First-principles data

r2SCAN+rVV10 run on adsorbed H₂ on bare Cu(111), coverage 1.14 per nm², reacted: split into 2 × H (on Cu), 1 H-H bond opened (remark: this method missed its lab check; other products may be lower) finished: reactive adsorption energy from the gas (negative if exothermic) = -0.35 eV
rev-vdW-DF2 run on Si₂H₆ on θ = 0.25 ML O (fcc hollows, 2×2) on Ir(111), coverage 0.98 per nm², reacted: split into SiOH (with O from the surface, on Ir), 4 × H (on Ir) and SiH (on Ir and O), 4 Si-H and 1 Si-Si bonds opened (remark: not checked against measurements) finished: reactive adsorption energy from the gas (negative if exothermic) = -6.46 eV
rev-vdW-DF2//r2SCAN+rVV10 run on Ta(NtBu)(NMe2)3 adsorbed on α-cristobalite SiO2(101) with 4.9 single silanols per nm², coverage 0.61 per nm², reacted: TaC10H29N4 (with H2 from the surface, on O) (remark: the same calculation in r2SCAN+rVV10 missed its lab check; other products may be lower) finished: reactive adsorption energy from the gas (negative if exothermic) = -2.58 eV
r2SCAN+rVV10 run on ZnEt2 adsorbed on Ge(100)-(2×1), with one H on each dimer atom, coverage 0.78 per nm², reacted: split into ZnC2H5 (on Ge) and C2H5 (on Ge), 1 Zn-C bond opened (remark: not checked against measurements; other products may be lower) finished: reactive adsorption energy from the gas (negative if exothermic) = -0.81 eV
r2SCAN+rVV10 run on GaMe3/Al(111) (bare surface), coverage 0.91 per nm², reacted: split into GaC2H6 (on Al) and CH3 (on Al), 1 Ga-C bond opened (remark: this method missed its lab check; other products may be lower) finished: reactive adsorption energy from the gas (negative if exothermic) = -0.66 eV
RPBE run on adsorbed H₂S on bare Co(0001), coverage 1.19 per nm², reacted: split into S (on Co) and 2 × H (on Co), 2 S-H bonds opened (remark: the same calculation in r2SCAN+rVV10 missed its lab check; other products may be lower) finished: reactive adsorption energy from the gas (negative if exothermic) = -2.16 eV
RPBE run on B₂H₆ on θ = 0.5 ML O (threefold hollows, 2×1) on W(110), coverage 0.88 per nm², reacted: 1 of its H on 2 W, 1 of its B on 3 W, 2 of its H on 1 W, 1 of its B on 1 W, rearranged, and in the adsorbate 1 B-H bond opened (remark: not checked against measurements; other products may be lower) finished: reactive adsorption energy from the gas (negative if exothermic) = -0.34 eV
vdW-DF2 run on HCl/NiSi(010), clean surface, Pnma setting (b shortest), coverage 0.89 per nm², reacted: split into Cl (on Si) and H (on Si), 1 Cl-H bond opened (remark: not checked against measurements; the thin slab distorts; the surface is metastable, as it has a lower form; other products may be lower) finished: reactive adsorption energy from the gas (negative if exothermic) = -1.76 eV
rev-vdW-DF2 run on clean NiAl(110) with adsorbed PCl₃, coverage 1.08 per nm², reacted: split into P (on Al and Ni) and 3 × Cl (on Al and Ni), 3 P-Cl bonds opened (remark: the same calculation in r2SCAN+rVV10 missed its lab check; other products may be lower) finished: reactive adsorption energy from the gas (negative if exothermic) = -3.87 eV
r2SCAN+rVV10 run on SiH4 adsorbed on bare cubic TaN(100), distorted, coverage 0.65 per nm², reacted: split into SiH2 (on N and Ta) and 2 × H (on Ta), 2 Si-H bonds opened (remark: this method missed its lab check; the thin slab distorts; the surface is metastable, as it has a lower form; other products may be lower) finished: reactive adsorption energy from the gas (negative if exothermic) = -1.59 eV
r2SCAN+rVV10 run on SiCl₄ on a GaAs(110) slab terminated by one OH per top Ga atom and one H per top As atom, coverage 0.74 per nm², reacted: split into SiOHCl3 (with OH from the surface, unbound) and Cl (on Ga), 1 Si-Cl bond opened (remark: not checked against measurements; the surface is metastable, as it has a lower form; other products may be lower) finished: reactive adsorption energy from the gas (negative if exothermic) = -1.88 eV
RPBE-D3//r2SCAN+rVV10 run on SiHCl₃/fluorinated w-ZnO(10-10) (11.9 F nm⁻²), coverage 0.75 per nm², reacted: split into SiHCl2 (on O) and Cl (on Zn), 1 Si-Cl bond opened (remark: not checked against measurements; the surface is metastable, as it has a lower form; other products may be lower) finished: reactive adsorption energy from the gas (negative if exothermic) = -1.17 eV
r2SCAN+rVV10 run on tBuCOOH adsorbed on hydroxylated monoclinic HfO2(-111), with 2.3 terminal OH and 2.3 bridging OH per nm², coverage 0.76 per nm², reacted: split into C5H9O2 (on Hf) and H (on O), 1 O-H bond opened (remark: not checked against measurements; other products may be lower) finished: reactive adsorption energy from the gas (negative if exothermic) = -2.67 eV
rev-vdW-DF2 run on SiH2(NMe2)2 adsorbed on bare Ru(0001), coverage 0.99 per nm², reacted: split into SiC4H13N2 (on Ru) and H (on Ru), 1 Si-H bond opened (remark: the same calculation in r2SCAN+rVV10 missed its lab check; other products may be lower) finished: reactive adsorption energy from the gas (negative if exothermic) = -3.74 eV
r2SCAN+rVV10 run on adsorbed SiH₂Cl₂ on bare Ni(111), coverage 1.20 per nm², reacted: split into SiHCl (on Ni), H (on Ni) and Cl (on Ni), 1 Si-H and 1 Si-Cl bonds opened (remark: this method missed its lab check) finished: reactive adsorption energy from the gas (negative if exothermic) = -2.85 eV
HSE06-D3//r2SCAN+rVV10 run on BCl₃ adsorption on clean Ia-3 In₂O₃(111), coverage 0.56 per nm², reacted: split into BCl2 (on O) and Cl (on In), 1 B-Cl bond opened (remark: not checked against measurements; other products may be lower) finished: reactive adsorption energy from the gas (negative if exothermic) = -3.47 eV
r2SCAN+rVV10 run on atomic F adsorbed on chlorinated α-Al2O3(0001), with 5.1 terminal Cl and 5.1 bridging OH per nm², coverage 0.73 per nm², reacted: on 1 Al, Cl came loose from the slab, and in the surface 1 Al-Cl bond opened (remark: not checked against measurements; other products may be lower) finished: reactive adsorption energy from the gas (negative if exothermic) = -2.43 eV
rev-vdW-DF2 run on acetic acid adsorbed on bare CoSi2(111), ending in a Si-Co-Si trilayer, coverage 0.91 per nm², reacted: split into C2H3O (on Co and Si) and OH (on Si), 1 C-O bond opened (remark: not checked against measurements; other products may be lower) finished: reactive adsorption energy from the gas (negative if exothermic) = -1.55 eV
RPBE-D3//r2SCAN+rVV10 run on NO adsorbed on Si(111), with one CH3 on each top Si atom, coverage 0.87 per nm², reacted: split into N (on Si) and O (on Si), 1 N-O bond opened (remark: not checked against measurements; other products may be lower) finished: reactive adsorption energy from the gas (negative if exothermic) = -3.20 eV
ωB97M-V//r2SCAN+rVV10 run on HBr adsorbed on the bare a-InGaZnO₄ surface (a = amorphous), coverage 0.86 per nm², reacted: split into Br (on Zn) and H (on O), 1 Br-H bond opened (remark: not checked against measurements; one small patch, and a learned potential made the glass) finished: reactive adsorption energy from the gas (negative if exothermic) = -2.86 eV
ωB97M-V//r2SCAN+rVV10 run on CF₂ adsorbed on Si₀.₅Ge₀.₅(100) with OH on the Si and H on the Ge of each dimer, on alternate sides of the row, coverage 0.82 per nm², reacted: its C on 1 Ge and 1 Si, inserted into a surface bond, and in the surface 1 Ge-Si bond opened (remark: not checked against measurements; one random arrangement of the alloy; other products may be lower) finished: reactive adsorption energy from the gas (negative if exothermic) = -2.44 eV
HSE06-D3//r2SCAN+rVV10 run on trisilylamine adsorbed on bare MgO(100), coverage 0.71 per nm², reacted: 2 of its Si on 1 O, its N on 1 Mg, 3 of its H on 1 Mg, rearranged, and in the adsorbate 1 Si-H bond opened and 1 Si-H bond formed (remark: not checked against measurements; other products may be lower) finished: reactive adsorption energy from the gas (negative if exothermic) = -2.14 eV
rev-vdW-DF2 run on SiH₂Cl₂ on θ = 0.5 ML O (threefold hollows, 2×1) on Mo(110), coverage 0.89 per nm², reacted: split into SiH2Cl (on O) and Cl (on Mo), 1 Si-Cl bond opened (remark: not checked against measurements; other products may be lower) finished: reactive adsorption energy from the gas (negative if exothermic) = -1.66 eV
RPBE-D3//r2SCAN+rVV10 run on SiMe3(NMe2) adsorbed on bare GaN(10-10), coverage 1.01 per nm², reacted: split into SiC4H12N (on Ga and N) and CH3 (on Ga), 1 Si-C bond opened (remark: not checked against measurements; other products may be lower) finished: reactive adsorption energy from the gas (negative if exothermic) = -3.20 eV
rev-vdW-DF2//r2SCAN+rVV10 run on AlMe2(OiPr) adsorbed on hydroxylated rutile SnO2(110), with 4.7 terminal OH and 4.7 bridging OH per nm², coverage 0.78 per nm², reacted: AlC5H14O (with H from the surface, on O) (remark: not checked against measurements; depends on the slab's thickness; counts from the monomer, though the vapour can be largely dimers) finished: reactive adsorption energy from the gas (negative if exothermic) = -1.98 eV
vdW-DF2 run on clean TiN(100) with adsorbed SiHCl₃, coverage 0.86 per nm², reacted: split into SiHCl2 (on Ti) and Cl (on Ti), 1 Si-Cl bond opened (remark: the same calculation in r2SCAN+rVV10 missed its lab check; other products may be lower) finished: reactive adsorption energy from the gas (negative if exothermic) = -2.25 eV
r2SCAN+rVV10 run on MoF6 adsorbed on hydroxylated anatase TiO2(001), with 4.7 terminal OH per nm², coverage 0.78 per nm², reacted: split into MoOF5 (with O from the surface, on Ti) and F (on Ti), 1 Mo-F bond opened (remark: not checked against measurements; the real surface's reconstruction is left out; other products may be lower) finished: reactive adsorption energy from the gas (negative if exothermic) = -2.22 eV
RPBE-D3//r2SCAN+rVV10 run on adsorbed CF₂ on 4H-SiC(0001):OH with every surface Si site bearing one OH, coverage 1.02 per nm², reacted: CHF2 (with H from the surface, on O) (remark: not checked against measurements; an idealized termination; other products may be lower) finished: reactive adsorption energy from the gas (negative if exothermic) = -2.15 eV
r2SCAN+rVV10 run on SiMe3(NHSiMe3) adsorbed on bare RuAl(110), coverage 1.00 per nm², reacted: split into Si2C5H16N (on Ru) and CH3 (on Ru), 1 Si-C bond opened (remark: this method missed its lab check; other products may be lower) finished: reactive adsorption energy from the gas (negative if exothermic) = -2.08 eV
vdW-DF2 run on adsorbed HF on bare Ti(0001), coverage 0.84 per nm², reacted: split into F (on Ti) and H (on Ti), 1 F-H bond opened (remark: the same calculation in r2SCAN+rVV10 missed its lab check) finished: reactive adsorption energy from the gas (negative if exothermic) = -4.02 eV
r2SCAN+rVV10 run on adsorbed SiI₄ on bare Rh(111), coverage 1.01 per nm², reacted: split into SiI (on Rh) and 3 × I (on Rh), 3 I-Si bonds opened (remark: this method missed its lab check) finished: reactive adsorption energy from the gas (negative if exothermic) = -7.64 eV
ωB97M-V//r2SCAN+rVV10 run on Cl2 adsorbed on bare monoclinic ZrO2(-111), coverage 0.75 per nm², reacted: split into Cl (on O) and Cl (on Zr), 1 Cl-Cl bond opened (remark: not checked against measurements; other products may be lower) finished: reactive adsorption energy from the gas (negative if exothermic) = -1.56 eV